Q: What does r2SCAN meta-GGA give for hexagonal Lu-Zn-Sn compound LuZnSn [P6_3/mmc]?
A: The mass per unit volume is 9.05 g/cm3, the energy above the convex hull of competing phases is -42 meV/atom, the cohesive energy Ec is 3.57 eV per atom and the total density of states (TDOS) at EF is 0.15 per eV per atom.